Simulation summary

Formula  Symmetry  Case  Theory  Remark  Workfunction [eV]
Ba<sub>4</sub>Zn<sub>2</sub>In  No. 166  (10-11) surface plane, 9.8 Å thick  r2SCAN+SOC  -  2.2
CaAuZn3  I4mm  (100) surface, 8.1 Å film  EV93  -  3.1
TaCuZn<sub>2</sub>  No. 99  (110) surface plane, 5.9 Å thick  vdW-DF-cx  -  3.9
Zr<sub>3</sub>S  No. 82  (110) surface plane, 15.2 Å thick  HSE06  -  3.1
Zr2Si  I4/mmm  (100) surface, 7.7 Å film  LDA  -  3.8
BaMn2C2  I4/mmm  (101) surface, 10.2 Å film  LDA  -  3.4
CaPb  No. 123  (110) surface plane, 20.1 Å thick  LDA  -  3.3
MoPd<sub>3</sub>  No. 166  (11-20) surface plane, 5.5 Å thick  r2SCAN  -  4.6
Ag<sub>4</sub>CuZn<sub>5</sub>  No. 123  (101) surface plane, 11.5 Å thick  HISS  -  4.3
WPd<sub>5</sub>Cu<sub>4</sub>  No. 123  (110) surface plane, 7.9 Å thick  HSE06  -  4.8
Pt<sub>3</sub>AuSb<sub>8</sub>  No. 148  (0001) surface plane, 7.5 Å thick  r2SCAN+SOC  -  4.7
Au2Ag3Zn6  C2/m  (100) surface, 12.5 Å film  r2SCAN+SOC  doubtful  4.4
Ta<sub>5</sub>Mn<sub>4</sub>Fe  No. 123  (101) surface plane, 8.9 Å thick  HSE06  -  3.9
Ru2AuAl3  P4/mmm  (110) surface, 8.7 Å film  LDA  -  5.1
Au<sub>2</sub>Ag<sub>3</sub>  -  (100) slab, thickness ≈ 10 Å, Zn substituted for the outermost Ag  HSE06  -  4.6
AgCu<sub>4</sub>  No. 139  (110) surface plane, 7.5 Å thick  PBEsol  -  4.6